First-principles data

SrPdIn4 (Cmcm), dilute V solute
functional: r2SCAN meta-GGA
remark: it replaces Pd
ΔH_sol at saturation: 1.09 eV
solute relaxation volume: 8.0 Å³ per solute atom
solute magnetic moment: 2.6 μB

Al2SiTe (I-42d), (001) surface, ending in half a plane of Al over SiTe, from the bulk band edges
functional: HSE06 hybrid DFT
ionization potential (IP): 5.35 eV

tetragonal Pd2BaAs2 (P4/mmm), (100) facet, BaPd termination above PdAs2
functional: r2SCAN meta-GGA
E_vac − EF: 2.74 eV

cubic ZrSr6O8 (Fm-3m), (210) facet, ZrO2 (out of Sr2ZrO2) termination above O, from the bulk band edges
functional: r2SCAN meta-GGA
ionization potential (IP): 5.03 eV

Cu2CdSiSe4 (Pmn21), In on Cd's site
functional: r2SCAN with HSE06 band edges
unpaired-electron count n_unp at a net charge of +1: 0.00
unpaired-electron count n_unp at a net charge of 0: 1
unpaired-electron count n_unp at a net charge of -1: 0.00

BaZn3Sn4O12 (Im-3), Zn on Sn's site
functional: r2SCAN with HSE06 band edges
unpaired-electron count n_unp at a net charge of +2: 2
unpaired-electron count n_unp at a net charge of 0: 2
unpaired-electron count n_unp at a net charge of -1: 1
unpaired-electron count n_unp at a net charge of -2: 0.00

monoclinic ZrHfO4 (Pc), W-La pair (W_Hf–La_Zr), an ordered alloy
functional: HSE06 hybrid DFT
remark: La_Zr–W_Hf(-7) may not be converged; some electrons of La_Zr–W_Hf(-7) may be the host's own; the host may rearrange around La_Zr–W_Hf(-7)
metastable E(7-/6-) - E_VBM: 5.50 eV
metastable E_CBM - E(7-/6-): 0.09 eV

orthorhombic In2SrO4 (Pnma), (100) facet, Sr termination above O
functional: r2SCAN meta-GGA
Δz of surface Sr (positive away from the slab center): -0.22 Å

monoclinic Ce2LiBr6 (C2/m)
functional: r2SCAN+rVV10
ΔHf: -1.97 eV per atom

orthorhombic Mg3Rb4H10 (Cmce), Li in an interstitial position
functional: HSE06 hybrid DFT
remark: further charges may be stable
E(0/+) - E_VBM: 3.78 eV
E_CBM - E(0/+): 0.68 eV

alpha-quartz SiO2, Mg-Mg pair (Mg_Si–Mg_Si)
functional: PBE0
remark: Mg_Si–Mg_Si(-4) may not be converged; Mg_Si–Mg_Si can rearrange into a lower defect
association energy for Mg_Si^2- + Mg_Si^2- → (Mg_Si-Mg_Si)^4- (energy released on pairing): -2.75 eV

rhombohedral Y2C3N6 (R-3c), (11-20) facet, CN4 termination above 2 C
functional: r2SCAN meta-GGA
occupied surface-state energy referenced to the valence band top: 1.23 eV
directionally averaged tensile surface stress: 0.2 N/m

rhombohedral Zr4SrSe8 (R-3m), (0001) facet, Sr termination above 4 Se and, on the other side, 4 Se termination above 4 Zr
functional: r2SCAN+rVV10
surface energy γ̄ (mean of top and bottom surfaces): 0.48 J/m²
mean surface stress (fxx + fyy)/2 (tension positive): 0.0 N/m

triclinic Ta2TiO6 (P-1), (010) facet, Ta termination above Ti2O6
functional: r2SCAN meta-GGA
surface formation energy: 1.34 J/m²

bixbyite In2O3 (Ia-3), interstitial O, in the growth that favours it most
functional: r2SCAN with HSE06 band edges
formation energy ΔEf with the Fermi level at the center of the bandgap: 2.86 eV

rhombohedral IrMn2Ba3O9 (R-3m), (10-11) facet, a half layer of BaO termination above Ba
functional: r2SCAN meta-GGA
surface formation energy: 0.78 J/m²

PbFCl-type YSF, native F interstitial
functional: r2SCAN with HSE06 band edges
E(-/+) - E_VBM: 1.85 eV
E_CBM - E(-/+): 0.44 eV

kesterite ZnAg2GeS4, Al incorporated on the Zn sublattice, in the growth that favours it most
functional: r2SCAN with HSE06 band edges
remark: further charges may be stable
energy of formation for net charge +1 with the electron chemical potential at the VBM: -0.89 eV
energy of formation for net charge -1 with the electron chemical potential at the VBM: 3.40 eV

Sc6PS5 (C2/m), (10-1) surface, ending in Sc6PS5 over Sc6PS5
functional: r2SCAN meta-GGA
directionally averaged tensile surface stress: 1.9 N/m

Pb6LaO7Br (Cmcm)
functional: r2SCAN+rVV10
calculated monolayer energy gap: 2.65 eV
calculated minimum direct band gap of the monolayer: 2.70 eV
calculated Eg (monolayer, with SOC): 2.51 eV

γ-Ca2SiO4 (Pnma), interstitial Ca, in the growth that favours it most
functional: r2SCAN with HSE06 band edges
energy of formation for net charge +2 with the electron chemical potential at the VBM: -5.44 eV

rhombohedral ScLi2IO6 (R3), Mg incorporated on the Sc sublattice, in equilibrium with the phases into which the crystal would decompose
functional: r2SCAN with HSE06 band edges
remark: further charges may be stable
energy of formation for net charge +1 with the electron chemical potential at the VBM: 1.32 eV
energy of formation for net charge 0 with the electron chemical potential at the VBM: 1.20 eV
energy of formation for net charge -1 with the electron chemical potential at the VBM: 2.56 eV

BaMgCoF6 (C2/c), (111) surface, ending in F over Co and F, from the bulk band edges
functional: HSE06 hybrid DFT
ionization potential (IP): 6.91 eV

zinc-blende InAs (F-43m), Cr on In's site, in the growth that favours it most
functional: r2SCAN+rVV10 with HSE06 band edges
energy of formation for net charge +1 with the electron chemical potential at the VBM: 1.23 eV
energy of formation for net charge 0 with the electron chemical potential at the VBM: 1.38 eV
energy of formation for net charge -1 with the electron chemical potential at the VBM: 2.08 eV